Computed values

[CCSD(T)//ωB97X-D3(BJ)] electron-induced loss of a singly charged fluorine cation from gas-phase PF2Cl leaving neutral PFCl and 2 free electrons (remark: not checked against measurements): thermodynamic threshold (T = 0 K) = 22.64 eV
[optB88-vdW//r2SCAN+rVV10] bare W(110) slab, reaction HfCl4 → HfCl3* + Cl* at a full inhibitor layer of isopropanol (bound by iPrOH → C3H7O* + ½ H2; 4.0 per nm²), less one molecule per cell,, simulation cell cross-section 1.48 nm² (remark: not checked against measurements): energy of the adsorbed products relative to the separated reactants = -2.28 eV
[rev-vdW-DF2] AlH(CH3)Cl* dissociation to AlH(CH3)* + Cl* on the IrAl(110) surface exposing both Al and Ir (remark: this method puts whole depositions too far uphill; a bond is so stretched that an adsorbate may be little more than its pieces): reaction energy E_rxn, non-interacting separate adsorbates = 0.23 eV
[PBEsol] strontium-doped tetragonal Hf0.5Zr0.5O2 (space group P42/nmc) with Sr on 3.12% of its cation sites and compensating vacancies on 1.56% of its O sites, epitaxially strained to the (001) plane of the polar phase at -3% biaxial strain, in its own lowest-energy orientation, single Zr16Hf15SrO63 SQS (remark: the same calculation in r2SCAN+rVV10 missed its lab check): mean static relative permittivity at constant strain = 51.1, static relative permittivity perpendicular to the film (constant strain, fourfold axis normal to the film) = 21.3, lowest principal static dielectric constant at constant strain = 20.9, intermediate principal value of the clamped static dielectric tensor = 52.6, maximum principal static dielectric constant, strain-clamped = 79.8
[RPA] the Σ3 (112)[1-10] symmetric tilt grain boundary in rock-salt MgO (remark: not checked against measurements; a coarse k-mesh): grain boundary energy per unit area = 2.291 J/m^2
[HSE06 on r2SCAN geometries] indium gallium oxide (amorphous, 1 In per 2 Ga), In atom (neighbours O at 2.07, 2.15, 2.19, 2.20, 2.32 and 2.45 Å; nearest metal Ga at 3.00 Å; 4.17 Å from the defect) at an O vacancy (charge +1; the missing O was bonded to 1 In and 3 Ga; nearest metals Ga at 2.1 Å, In at 2.1 Å, Ga at 2.2 Å, Ga at 2.4 Å and Ga at 3.2 Å) (remark: a learned potential made the glass; it may ionize in a larger cell; this form is never the stable one in HSE06): atomic s spin population ρs in the PAW sphere = 0.003 electrons, p-electron spin moment of the atom within its PAW sphere = 0.001 electrons, nd↑ − nd↓ in the atom's PAW sphere = 0.000 electrons
[r2SCAN+rVV10//rev-vdW-DF2] CH3O adsorbed on Al-terminated θ-CuAl2(001) (remark: the same calculation in rev-vdW-DF2 missed its lab check): formation energy referenced to gas-phase CH4, H2O and H2 = -0.57 eV
[r2SCAN+rVV10] aminated monoclinic HfO2(001), with 3.8 bridging NH2 and 3.8 bridging OH per nm², band of the twist of NH2 bonded to two Hf (mixed with the wag of NH2 bonded to two Hf; 4 modes per cell), 1.1 nm² cell (remark: such values missed their lab check in r2SCAN+rVV10): mean harmonic wavenumber weighted by IR intensity = 687 cm^-1, harmonic frequency with H replaced by D = 489 cm^-1
[HSE06] zinc-blende SiGe [F-43m], Ar migration by the interstitial mechanism, an ordered alloy, path: the lowest for long-range travel, charge 0 (remark: not checked against measurements): activation energy for migration = 1.45 eV, pressure derivative of the migration barrier, dE_m/dP = 1.8 Å^3, dE_m/dε for in-plane biaxial strain, (001) plane (ε > 0 in tension) = -12 meV/%, smallest signed change in migration barrier per unit tensile strain over all orientations, uniaxial stress along [110] = -79 meV/%, maximum strain derivative of the migration barrier over orientations, uniaxial stress along [110] (tensile strain positive) = 67 meV/%
[r²SCAN] amorphous InGaZnO4 (cooled at 3 K/ps), Ga atom (bonded to 4 O; 3.76 Å from the defect) at an O vacancy (charge 0; the missing O was bonded to 1 In and 2 Ga; nearest metals Ga at 1.7 Å, In at 1.9 Å, Ga at 2.4 Å, In at 3.3 Å and Ga at 3.4 Å) (remark: such values missed their lab check; a learned potential made the glass): ⁷¹Ga quadrupole coupling constant (C_Q) = -19.4 MHz, EFG asymmetry parameter η = 0.78
[r2SCAN + T-matrix and Boltzmann transport] 3C-SiC, Ta-for-C substitution (Ta_{C}), q = +3, Ta relaxed off-site to a vacancy–interstitial-like geometry, no electron–phonon scattering, defect density 1e20 cm⁻³ (remark: this method missed its lab check on dopants that give free carriers; the defect's scattering is probably a little low; may not be converged in the phonon mesh): κL (300 K, defect IFC perturbation only) = 193 W/m·K
[RPBE] a regular Si-Si bond near the interface of SiO2 on Si0.75Ge0.25(001) strained to Si, 1.6 Å into the Si0.75Ge0.25 from interface 1, total charge 0, reaction: Si-Si + HF → Si-F + H-Si (remark: one path at one site in one model; not checked against measurements): ΔE‡ (forward) = 1.93 eV
[ωB97M-V//ωB97X-D3(BJ)] gaseous ZnEt2(NH3), name: amminediethylzinc (remark: not checked against measurements; more diffuse functions might bind the anion more; the ion is at best metastable): vertical detachment energy of the anion (weakly bound fragments) = 0.20 eV
[PBEsol ΔSCF on r2SCAN+rVV10 geometries] bare Rh(111), Se atom (bonded to 2 H, and to Rh of the surface) of intact adsorbed H2Se, coverage 1.01 per nm² (remark: its lab check passed, but had no case like this; its calibration, in a metal, may not carry over; at best metastable, as a reacted form is lower): EB(Se 3d5/2) (EF = 0, calibrated to one experimental line) = 55.76 eV
[r2SCAN+rVV10] SiCl2 adsorbed on bare NiSi(010), in the setting Pnma, whose b is the shortest axis, coverage 0.89 per nm², intact (remark: the thin slab distorts; the surface is metastable, as it has a lower form; at best metastable, as a reacted form is lower in r2SCAN+rVV10): net Bader charge of the adsorbate = -0.33 e, adsorbate-induced work-function shift, Δφ = 0.16 eV
[RPBE//r2SCAN+rVV10] glassy GaF3, reaction Ga(CH3)* + F* + CH4(g) → Ga(CH3)2* + HF(g) at a top Ga atom (originally bonded to 5 F), 1.39 nm^2 surface supercell (remark: not checked against measurements; a state may be metastable; one site of one small amorphous model): energy change on ligand uptake = 1.96 eV
[RPBE//rev-vdW-DF2] the reaction cyclo[C(CH2CH3)(SiI)CHCHCHCH]* → cyclo[C(CH2CH3)(Si)CHCHCHCH]* + I* on Ni-terminated δ-Ni2Si(100) (axes b < a < c): activation energy (Ea) relative to the adsorbed reactant state = 0.02 eV
[HSE06] diamond (C), B interstitial (B_{i}), ground-state configuration along the migration path (remark: a rival form or path lies close; the same calculation in r2SCAN missed its lab check): relaxation volume (charge state +1, electron reservoir at the VBM) = 11.0 Å^3, relaxation volume at charge +1, Fermi level at the bottom of the conduction band = 11.9 Å^3
[r²SCAN] amorphous mixed oxide of indium, gallium and zinc in the atomic proportions 4:1:1, O atom (bonded to 3 In and 1 Zn; 3.17 Å from the defect) at an O vacancy holding two H (charge +2; as one H on metal and a hydroxyl; the missing O was bonded to 4 In; nearest metals In at 2.1 Å, In at 2.2 Å, In at 2.3 Å, In at 2.7 Å and In at 3.6 Å) (remark: such values missed their lab check; a learned potential made the glass; includes a lasting rearrangement of the glass): oxygen-17 quadrupolar coupling C_Q = 2.71 MHz, EFG asymmetry parameter η = 0.56
[r2SCAN+rVV10] HfCp(NMe2)3 adsorbed on a free monolayer of MoS2, coverage 0.72 per nm², intact: E_def,surf = 0.00 eV, E(adsorbate in adsorbed geometry) − E(relaxed free adsorbate) = 0.04 eV, interaction energy of the strained adsorbate and surface in the distortion/interaction analysis = -0.78 eV, change in nonlocal dispersion energy on adsorption = -0.63 eV
[r2SCAN+rVV10] unsupported (100) nanosheet comprising 6 cationic layers of orthorhombic Pca21-Hf0.5Zr0.5O2, polar along c, Hf and Zr ordered in alternate layers, after adsorption of 1 HF on each face of the 26 Å² cell (remark: not checked against measurements): average metal–fluorine bond distance for F bonded to 2 cations at the negatively poled surface = 2.11 Å, Bader charge averaged over F atoms bound to 2 cations on the face with negative polarization charge = -0.75 e, average metal–oxygen bond distance for O bonded to 2 cations at the negatively poled surface = 1.99 Å, Bader charge averaged over O atoms bound to 2 cations on the face with negative polarization charge = -1.22 e, average metal–oxygen bond distance for O bonded to 3 cations at the negatively poled surface = 2.13 Å, Bader charge averaged over O atoms bound to 3 cations on the face with negative polarization charge = -1.34 e
[r2SCAN with semicore states] gallium zinc oxide (amorphous, 1 Ga per 5 Zn), Zn atom (bonded to 4 O at 1.85 to 2.03 Å), defect-free, melt-quenched sample 1 (remark: such values missed their lab check; a learned potential made the glass): ⁶⁷Zn NQCC (C_Q) = -24.6 MHz
[r2SCAN+rVV10] polar orthorhombic (Pca21) HfO2 with Y on 18.8% of the cation sites and compensating vacancies on 4.69% of the O sites, stress-free, one quasi-random Hf26Y6O61 cell (remark: the polar phase is strongly distorted): average volume per cation = 33.96 Å^3, average anion off-centering along the polar direction, relative to the fluorite sites = 0.167 Å
[r²SCAN] F at the coincidence interface of Rh(111) with TiN(001), substituting on the most open Rh site, one solute atom per 1.00 nm², matched at 16:11 surface cells, rotated by 4.3°, TiN strained by 2.4% and -0.8% (remark: not checked against measurements; an idealized interface, with no sites tried inside the TiN; the solute relaxes over 1 Å off that site): ΔE_seg (bulk Rh substitutional reference, negative = exothermic segregation) = -0.63 eV